formula	case	theory	remark	result
gas-phase reaction MoCp2Cl2 → MoCp2Cl + Cl	-	ωB97M(2)//PBE0-D3(BJ)	not checked against measurements	molar enthalpy of reaction at 298 K 292.7 kJ mol⁻¹
gas-phase reaction Hf(OEt)4 → Hf(OH)(OEt)3 + C2H4	-	ωB97M-V//PBE0-D3(BJ)	not checked against measurements	reaction enthalpy change, ΔH_rxn (298 K) 60.5 kJ mol⁻¹; Gibbs free energy of reaction at 298 K and 1 bar 16 kJ mol⁻¹; Gibbs free energy of reaction at 500 K and 1 bar -18 kJ mol⁻¹; Gibbs free energy of reaction at 700 K and 1 bar -52 kJ mol⁻¹
gas-phase reaction MoO2Br2 + SiH3NHSiH3 → MoO(N(SiH3)2)(OH)Br2	second reactant: a molecular model of an imide bridge; surface modeled: silicon nitride	PBE0-D3(BJ)//ωB97X-D3(BJ)	not checked against measurements	enthalpy change from reactants to products at 298 K 1.0 kJ mol⁻¹
gas-phase silylation reaction Co(CH2CHCH2)(CO)3 + SiH2Cl2 → Co(SiHCl2)(CO)3 + CH3CHCH2	-	PBE0-D3(BJ)//ωB97X-D3(BJ)	not checked against measurements	enthalpy change from reactants to products at 298 K 11.4 kJ mol⁻¹
gas-phase silylation reaction MoF5 + Si2H6 → Mo(SiH3)F4 + SiH3F	-	PW6B95-D3(BJ)//ωB97X-D3(BJ)	not checked against measurements	enthalpy change from reactants to products at 298 K -62.4 kJ mol⁻¹
gas-phase reaction GeCl3(OEt) → GeCl3(OH) + C2H4	-	ωB97M(2)//PBE0-D3(BJ)	not checked against measurements	reaction enthalpy change, ΔH_rxn (298 K) 65.0 kJ mol⁻¹
the gas-phase reaction ZrCl3 → ZrCl2 + Cl	-	optB88-vdW//PBE0-D3(BJ)	not checked against measurements; a ground state's spin is unsure	molar enthalpy of reaction at 298 K 513.2 kJ mol⁻¹
the gas-phase reaction AlF3 + H2S → AlF2(SH) + HF	-	r²SCAN-D4//PBE0-D3(BJ)	not checked against measurements	reaction enthalpy change, ΔH_rxn (298 K) 63.8 kJ mol⁻¹